{"formula": "CdSiN2", "sg": "I-42d", "xc": "a calculation of effective masses (r2SCAN on HSE06's structure, without spin-orbit coupling)", "effective hole mass mh* along the direction of smallest mass [m_e]": 1.04, "mh* along the heaviest direction [m_e]": 1.38, "separation ΔE between the top valence band and the next lower band at the hole band edge [eV]": 0.69, "minimum same-k energy spacing from the lowest conduction band to the next near the conduction band minimum in r²SCAN [eV]": 1.41, "minimum energy spacing between the highest and second-highest valence bands near the band edge [eV]": 0.31}
{"formula": "O6 Sr2 Te1 Zn1", "sg": "C2/m", "xc": "a calculation of effective masses (r2SCAN on HSE06's structure, without spin-orbit coupling)", "effective hole mass mh* along the direction of smallest mass [m_e]": 1.26, "mh* along the heaviest direction [m_e]": 3.29, "separation ΔE between the top valence band and the next lower band at the hole band edge [eV]": 0.33, "smallest vertical gap to the next band up among states near the conduction band edge [eV]": 3.88, "minimum energy spacing between the highest and second-highest valence bands near the band edge [eV]": 0.03}